Q: What does SevenNet-l3i5 (machine-learned potential) give for a (112̄0)-oriented surface of PtTe [R3̄m, no. 166] (film thickness 7.9 Å)?
A: The surface energy γ is 0.66 J/m².

Task: estimate the PBEsol result for a (100) thin film of Al₃P₂As (approximately 8 Å thick, {110} in cubic notation, with nitrogen replacing the outermost arsenic).
Answer: E_vac − E_CBM 4.04 eV

Task: estimate the PBE result for a neutral O vacancy (4-fold site) in HfZr2TiO8 [P-42m] (24-atom cell, from the pure elements).
Answer: defect formation enthalpy ΔHf 5.55 eV

Q: What does r2SCAN give for the (11-20) surface of Ca2N [R-3m] (7.1 Å film)?
A: The ionization energy is 2.22 eV.

Q: What does PBE give for Ag₂CuAl₂ [C2/m, no. 12]?
A: The D(E) averaged from about 0.2 eV below to about 0.2 eV above EF is 0.267 states/eV per atom, the VRH shear modulus G is 25.58 GPa and the Young's modulus E in the Hill approximation is 70.71 GPa.

Q: What does r2SCAN+SOC give for an ultrathin sheet of ordered In₀.₅Ga₀.₅Se [R3m, no. 160] (2 ML) (remark: doubtful)?
A: The E_vac − E_CBM is 4.17 eV.

Task: estimate the LDA result for an ultrathin sheet of HfSSe [P3m1, no. 156] (5 ML) (remark: doubtful: the gap is so narrow that the bands may be crossed or inverted).
Answer: computed energy gap 0.09 eV

Q: What does MACE-MPA-0 (machine-learned potential) give for ordered Ba₀.₅Sr₀.₅Au₂O₄ [I4̄, no. 82]?
A: The cell volume per atom is 15.4 Å³/atom.

Q: What does HSE06 give for ordered Ge₀.₅Si₀.₅C [P6̄m2, no. 187]?
A: The computed maximum gap around the Fermi energy is 2.298 eV and the computed E_gap (HOMO-LUMO) is 2.298 eV.

Task: estimate the PET-OMat-S (machine-learned potential) result for a (112̄0)-oriented surface of GaAl₃As₃Bi [R3m, no. 160] (film thickness 8.3 Å).
Answer: surface energy γ 0.48 J/m²

Q: What does r2SCAN give for neutral antisite In on the Sc sublattice (site 3 of 3) in Sc₂InN₃ [P3̄m1, no. 164] (cell size N_atoms = 48)?
A: The avg. 1NN radial relaxation around the defect (+ outward, − inward) is 0.042 Å and the displacement d_max of the most displaced host atom is 0.049 Å.

Q: What does MACE-MPA-0+D3(BJ) (machine-learned potential) give for 3R-gallium selenide?
A: The ΔEf is -0.60 eV/atom.
Experiment gives GaSe (phase not stated) a formation enthalpy of -35 kcal/mol (298 K, combustion calorimetry).